Simulation summary

Crystal  System  Theory  Remark  E°_red (vs. SHE) [V]
aqueous half-reaction [Fe(C3H4N2)(H2O)5]³⁺ + e⁻ ⇌ [Fe(C3H4N2)(H2O)5]²⁺  ligand, in any protonation state: imidazole  PBE0-D3(BJ)/SMD//B3LYP-D4 with no outer waters and a literature proton hydration energy  the same calculation in ωB97M-V/SMD missed its lab check; the method's mean absolute error on like measurements is 0.38 V  1.49
aqueous half-reaction [RuF(OH)3(H2O)2] + H⁺ + e⁻ ⇌ [RuF(OH)2(H2O)3]  -  ωB97M-V/SMD//B3LYP-D4 with no outer waters  this method missed its lab check; the method's mean absolute error on like measurements is 0.49 V  0.75
aqueous half-reaction [MnCl4(H2O)2]⁻ + e⁻ ⇌ [MnCl4]²⁻ + 2 H2O  -  r²SCAN-D4/SMD//B3LYP-D4 with no outer waters and a literature proton hydration energy  the same calculation in ωB97M-V/SMD missed its lab check; the method's mean absolute error on like measurements is 0.26 V  0.80
aqueous half-reaction [VOF3(H2O)2] + e⁻ ⇌ [VOF3(H2O)]⁻ + H2O  -  PBE0-D3(BJ)/SMD//B3LYP-D4 with 12 explicit outer waters  the method's mean absolute error on like measurements is 0.19 V  1.21
the aqueous half-reaction [SnCl2(OH)2(H2O)2] + 2 H⁺ + 2 e⁻ ⇌ [SnCl2(H2O)2] + 2 H2O  -  PBE0-D3(BJ)/SMD//B3LYP-D4 with no outer waters  the same calculation in ωB97M-V/SMD missed its lab check; the method's mean absolute error on like measurements is 0.38 V  0.52
aqueous half-reaction [MoO3(OH)]⁻ + 2 H2O + e⁻ ⇌ [MoO(OH)5]²⁻  -  ωB97M-V/C-PCM//B3LYP-D4 with no outer waters and a literature proton hydration energy  the same calculation in ωB97M-V/SMD missed its lab check  -1.54
reduction half-reaction [VOF(OH)(H2O)3]⁺ + H⁺ + e⁻ ⇌ [VOF(H2O)4]⁺ in aqueous solution  -  ωB97M-V/SMD//B3LYP-D4 with 12 explicit outer waters  the method's mean absolute error on like measurements is 0.19 V  1.49
aqueous half-reaction [VO(OH)3] + H2O + e⁻ ⇌ [VO(OH)3(H2O)]⁻  -  LC-ωPBE-D3(BJ)/SMD//B3LYP-D4 with no outer waters and a literature proton hydration energy  the same calculation in ωB97M-V/SMD missed its lab check; the method's mean absolute error on like measurements is 0.44 V  -0.01
aqueous half-reaction [Fe(OH)4]⁻ + e⁻ ⇌ [Fe(OH)4]²⁻  -  ωB97M-V/SMD//B3LYP-D4 with no outer waters and a literature proton hydration energy  this method missed its lab check; the method's mean absolute error on like measurements is 0.49 V  -0.85
aqueous [PtCl2(OH)3(H2O)]⁻/[PtCl2(OH)(H2O)]⁻ redox couple (reduction consumes 2 H⁺ and 2 e⁻ and releases 2 H2O)  -  r²SCAN-D4/SMD//B3LYP-D4 with 12 explicit outer waters  the method's mean absolute error on like measurements is 0.30 V  0.77
the aqueous half-reaction [Au(OH)(H2O)3]²⁺ + 2 e⁻ ⇌ [Au(OH)(H2O)] + 2 H2O  -  ωB97M-V/C-PCM//B3LYP-D4 with no outer waters and a literature proton hydration energy  the same calculation in ωB97M-V/SMD missed its lab check  2.16
the aqueous half-reaction [CrCl2(H2O)4]⁺ + e⁻ ⇌ [CrCl2(H2O)3] + H2O  -  ωB97M-V/C-PCM//B3LYP-D4 with no outer waters and a literature proton hydration energy  the same calculation in ωB97M-V/SMD missed its lab check  0.38